Calculated properties

* monoclinic ZrO2 (P21/c), Ge on Zr's site next to Hf on Zr's site, charge +1, spin 1/2, about C1 symmetry, nucleus: Hf with 7 O at 2.02 to 2.26 Å, part of the defect, 2.13 Å from the atom with the most spin: r²SCAN on HSE06 geometries Voronoi spin population of the atom -0.013 electrons
* C (Fd-3m, cubic), magnesium–aluminum defect pair (Mg_C–Al_C), charge +1, spin 1, about C3v symmetry, nucleus: C with 4 C at 1.51 to 1.55 Å, 1.51 Å from the atom with the most spin, mean of 6 alike: r²SCAN on HSE06 geometries Voronoi spin population of the atom 0.011 electrons
* zinc-blende InP (F-43m, cubic), indium on the phosphorus site (In_P), charge +2, spin 1, about C3v symmetry, nucleus: In with 3 P at 2.52 to 2.55 Å and 1 In at 2.85 Å, 2.85 Å from the atom with the most spin, mean of 3 alike: PBEsol on HSE06 geometries (remark: the ground state is unsure) Voronoi spin population of the atom 0.163 electrons
* zinc-blende GaP (F-43m), P on Ga's site, charge -1, spin 1/2, about C3v symmetry, nucleus: Ga with 4 P at 2.35 to 2.37 Å, 3.11 Å from the atom with the most spin, mean of 3 alike: DD-PBE0 on HSE06 geometries Voronoi spin population of the atom 0.007 electrons
* ordered Hf0.5Zr0.5O2 (Pc, monoclinic), tungsten–carbon defect pair (W_Hf–C_O), polar orthorhombic phase, Hf and Zr in alternate (001) planes, charge +1, spin 1/2, on the O site with 2 Hf and 1 Zr at a mean 2.11 Å, about C1 symmetry, nucleus: Hf with 6 O at 2.03 to 2.23 Å and 1 C at 2.36 Å, 2.36 Å from the atom with the most spin: HSE06 (remark: this charge is never the stable one) Voronoi spin population of the atom -0.004 electrons, integrated d spin density inside the atomic PAW sphere -0.004 electrons
* ferroelectric orthorhombic HfO2, hafnium-site lanthanum (La_Hf), charge +1, spin 1, about C1 symmetry, nucleus: La with 8 O at 2.28 to 3.03 Å, part of the defect, 4.7 Å from the atom with the most spin: DD-PBE0 on HSE06 geometries (remark: a lower, rearranged state exists; the defect's images may have set the spin's place; the electron may be partly the host's own) Voronoi spin population of the atom 0.043 electrons
* 4H-SiC, fluorine at an interstitial site complexed with silicon-site vanadium, 4H polytype, charge -1, spin 1/2, on the hexagonal site of Si, about Cs symmetry, nucleus: Si with 4 C at 1.84 to 1.89 Å, 3.11 Å from the atom with the most spin, mean of 2 alike: PBEsol on HSE06 geometries (remark: a mean over unlike nuclei or directions) Voronoi spin population of the atom 0.005 electrons
* diamond cubic Si (Fd-3m), Zn on Si's site next to interstitial Ni, charge 0, spin 1, about C3v symmetry, nucleus: Si with 3 Si at 2.34 to 2.36 Å, 1 Ni at 2.49 Å and 1 Zn at 2.51 Å, 2.49 Å from the atom with the most spin, mean of 3 alike: DD-PBE0 on HSE06 geometries (remark: the ground state is unsure) Voronoi spin population of the atom 0.154 electrons
* β-Ga2O3 (C2/m), Sn on Ga's site next to a vacancy of Ga, charge -1, spin 1/2, on the Ga site with 4 O at a mean 1.84 Å and the Ga site with 4 O at a mean 1.84 Å, about Cs symmetry, nucleus: Sn with 6 O at 2.02 to 2.06 Å, part of the defect, 3.71 Å from the atom with the most spin: r²SCAN on HSE06 geometries (remark: this charge is never the stable one) Voronoi spin population of the atom 0.000 electrons
* quartz (SiO2) (P3221, trigonal), silicon-site cadmium (Cd_Si), charge -1, spin 1/2, about C1 symmetry, nucleus: Si with 4 O at 1.57 to 1.64 Å, 4.13 Å from the atom with the most spin: DD-PBE0 on HSE06 geometries Voronoi spin population of the atom 0.000 electrons
* hexagonal La2O3 (P-3m1, trigonal), zirconium–hafnium defect pair (Zr_La–Hf_La), charge +1, spin 1/2, about Cs symmetry, nucleus: Zr with 5 O at 2.05 to 2.16 Å, part of the defect and with the most spin: DD-PBE0 on HSE06 geometries (remark: this charge is never the stable one) Voronoi spin population of the atom 0.183 electrons
* ZrSiO4 (I41/amd, tetragonal), vacancy–fluorine defect pair (V_Zr–F_O), charge 0, spin 1/2, about C1 symmetry, nucleus: Si with 4 O at 1.60 to 1.69 Å, 1.69 Å from the atom with the most spin: PBEsol on HSE06 geometries (remark: this charge is never the stable one) Voronoi spin population of the atom -0.006 electrons
* zinc-blende Si0.5Ge0.5, silicon-site iridium (Ir_Si), an ordered alloy, charge 0, spin 1/2, about C3v symmetry, nucleus: Si with 4 Ge at 2.40 Å, 6.9 Å from the atom with the most spin, mean of 3 alike: DD-PBE0 on HSE06 geometries Voronoi spin population of the atom 0.003 electrons
* InGaZnO4 (P2/m, monoclinic), gallium-site rhodium (Rh_Ga), Ga and Zn ordered in rows, charge 0, spin 1, about Cs symmetry, nucleus: Rh with 5 O at 2.01 to 2.05 Å, part of the defect and with the most spin: HSE06 Voronoi spin population of the atom 1.477 electrons, spin-up minus spin-down s occupation in the atom's PAW sphere 0.002 electrons, p-orbital spin population in the atom's PAW sphere 0.031 electrons, integrated d spin density inside the atomic PAW sphere 1.369 electrons, f-orbital spin population in the atom's PAW sphere 0.001 electrons
* Si2N2O (Cmc21, orthorhombic), phosphorus–carbon defect pair (P_Si–C_N), charge -1, spin 1/2, about C1 symmetry, nucleus: P with 1 C at 1.71 Å, 1 O at 1.74 Å and 2 N at 1.74 to 1.86 Å, part of the defect and with the most spin: HSE06 (remark: this charge is never the stable one) Voronoi spin population of the atom 0.454 electrons, spin-up minus spin-down s occupation in the atom's PAW sphere 0.141 electrons, p-orbital spin population in the atom's PAW sphere 0.166 electrons, integrated d spin density inside the atomic PAW sphere 0.025 electrons
* tetragonal SrTiO3 (I4/mcm, tetragonal), titanium-site rhenium (Re_Ti), charge +2, spin 1/2, about C1 symmetry, nucleus: Ti with 6 O at 1.89 to 2.01 Å, 3.95 Å from the atom with the most spin: DD-PBE0 on HSE06 geometries (remark: some of the distortion may be the host's own) Voronoi spin population of the atom 0.015 electrons